According to r²SCAN+rVV10, AgNd2KS4 in Cmcm has a V/N of 25.4 Å3/atom. According to r2SCAN meta-GGA, Nb5Ca5O17 in Pnnm has a V/N of 12.9 Å3/atom. At the r²SCAN+rVV10 level, Bi2SbTe3 in P-3m1 shows a density of 7.47 g cm⁻³, a decomposition energy ΔEd (compound minus competing phases) of 7 meV atom⁻¹, a cohesive energy (E_coh) of 2.78 eV per atom and a N(EF) of 0.02 per eV per atom. At the r2SCAN meta-GGA level, Al2Mo in Fddd shows a formation energy of -0.21 eV per atom. At the r²SCAN+rVV10 level, ZnPb23O24(010) in Amm2 shows a surface energy per unit area of 0.69 J/m^2. According to r²SCAN+rVV10, Sn3Zr5O in P63/mcm has a net magnetic moment μ of 0.00 Bohr magnetons per atom. According to r²SCAN+D4, SbTeO3Cl in Pnma has a density of 5.03 g cm⁻³ and a decomposition energy ΔEd (compound minus competing phases) of -17 meV atom⁻¹. According to r2SCAN meta-GGA, FeBe31O32 in Fmm2 has a V/N of 7.3 Å3/atom. According to r2SCAN meta-GGA, MgAg2SiTe4(211) in I-4 has a surface energy per unit area of 0.36 J/m^2. According to r²SCAN+rVV10, Bi2Pb2Ba in R-3m has a bulk elastic modulus of 32 GPa. According to r2SCAN meta-GGA, V5Si in Cmmm has a bulk elastic modulus of 184 GPa. At the r2SCAN meta-GGA level, Ag2CrF8 in P21/c shows a bulk elastic modulus of 18 GPa. At the the study of doping limits (r²SCAN+rVV10, against HSE06's band edges) level, BiCa4Br5 in C2/m shows a p-type doping limit above the VBM of -0.28 eV. At the r²SCAN+rVV10 level, MgBaSi in Pnma shows a Wulff shape elongation of 1.3, a flatness of the Wulff polyhedron of 1.07, a dominant facet family's share of the equilibrium crystal shape (ECS) area of 45 %, a weighted surface energy γ̄ (Wulff shape) of 0.74 J/m^2, a 5 nm particle formation energy of -0.277 eV per atom and a Wadell sphericity of the Wulff polyhedron of 0.925. At the r²SCAN+rVV10 level, Cs2Mg3SnP4 in P-3m1 shows a net magnetic moment μ of 0.00 Bohr magnetons per atom. According to r2SCAN meta-GGA, the Cl interstitial (Cl_i) in NiBaGe in Pnma has an E_bind (single Cl interstitial) of 1.55 eV, a relaxation volume Ω_rel of an interstitial chlorine atom of 30.3 Å^3 and a ΔM_tot of the cell on adding one Cl atom of 0.00 Bohr magnetons.